DFT results

- Ga1 Rh6 Sc5 (space group Immm, No. 71), (001) surface, 6.7 Å thick film: r2SCAN+SOC density of states within about 0.2 eV of the Fermi level 0.548 states/eV per atom
- Ge2 Nb2 Ti1 (space group P4/mbm, No. 127), (100) surface, 10.1 Å thick film: r2SCAN density of states within about 0.2 eV of the Fermi level 0.760 states/eV per atom
- Ag2 F6 Ga1 Pd1 (space group P-1, No. 2), (110) surface, 6.5 Å thick film: HSE12s work function 6.44 eV
- Pt4 S1 Se5 Te2 (space group P3m1, No. 156): rVV10 density of states within about 0.4 eV of the Fermi level 0.345 states/eV per atom
- TiTa2Ge2 (space group P4/mbm), (100) surface, 10.1 Å film: HSE06 density of states within about 0.2 eV of the Fermi level 0.510 states/eV per atom
- O12 Pb3 Sr1 Ti4 (space group Amm2, No. 38), In incorporated on the Pb sublattice (InPb) (site 1 of 3), substitution level 1/6: r2SCAN lattice constant a 7.680 Å, lattice constant b 7.664 Å, lattice constant c 8.874 Å, mean distance from the doped site to its 4 nearest neighbours 2.271 Å, change in volume per atom 1.377 %
- Cs1 I1 O3 (space group Pmn21, No. 31), (110) surface, 15.0 Å thick film: N12 (remark: doubtful: it includes the strain energy of another functional's geometry) surface energy 0.14 J/m²
- Au2 Mn1 Zn1, (110)-cut slab, with a thickness of about 9 Å: AM05 net magnetic moment 1.03 μB per atom
- F4 Hg1 Na2 (space group C2/m, No. 12), (001) surface, 5.1 Å thick film: vdW-DF3-opt2 ionization potential 6.68 eV
- Nb6 Sn6 Sr1 (space group P6/mmm, No. 191), neutral missing Sn atom (VSn) (site 1 of 3), 26-atom host supercell: r2SCAN density of states within about 0.4 eV of the Fermi level 0.697 states/eV per atom
- C1 Hf1 N1 Zr1 (space group I-4m2, No. 119): HSE06 density of states within about 0.4 eV of the Fermi level 0.200 states/eV per atom
- Cr2 Nb1 Se6 (space group C2/m, No. 12), neutral interstitial B (B_i), 27-atom supercell, elemental reference states: r2SCAN (remark: doubtful: it includes the strain energy of another functional's geometry) formation energy 0.94 eV